- HBr adsorption complex on clean Pd(111), coverage 0.95 per nm², reacted: split into Br (on Pd) and H (on Pd), 1 Br-H bond opened: vdW-DF2 shortest Br-Pd bond length between adsorbate and surface 2.67 angstrom